| Compound | Symmetry | Case | Method | Result | experimental value |
|---|---|---|---|---|---|
| CoSbTe | Pmn21 | double counting: fixed, kelvin: 600 | PBEsol+DMFT at 600 K with a fixed double counting | magnetic ions' share of the states at the poorer edge of the gap by DMFT, taken as 0 if there is no gap or a wide band sets it 0.0 % | - |
| CsCl-type CsI | Pm-3m | - | DD-RSH-CAM with spin-orbit coupling | computed band gap 6.12 eV | band gap 6.37 eV |
| MgH(BH4) | P212121 | - | a fit to the RPA's screening (on r2SCAN's bands) | inverse range of the screening 1.11 Å⁻¹ | - |
| Mn4Ni2RhPd | I4/mmm | - | r²SCAN | volume 13.1 Å³/atom | - |
| beta-MnB | - | transition: Curie | PBE | energy of disordered spins above the order 101 meV per spin; share of their size that disordered spins keep 78 %; change of pressure as the spins disorder -3.4 GPa | - |
| CsCaBi | P-62m | - | r2SCAN+rVV10 | energy of formation -0.69 eV/atom | - |
| ScZrCo2Ga2 | Pmn2_1 | - | PBE | energy of formation -0.53 eV/atom | - |
| Cs2KCeI6 | Fm-3m | - | r2SCAN+U | density 3.73 g/cm³; energy above competing phases 39 meV/atom | - |